Formula & System & Method & Remark & Mean Ta polar displacement ⟨u$_{a}$⟩ [Å] & Average polar shift of Ta in the b direction [Å] & avg. Ta polar shift ∥ c [Å] \\
\hline
KTaO$_{3}$ perovskite & coherently strained (001) film, biaxial ε$_{∥}$ = -1%, P4mm symmetry, referred to pseudocubic axes with b ≥ a & r²SCAN+rVV10 & not checked against measurements; functionals disagree on how polar it is & 0.000 & 0.000 & 0.052 \\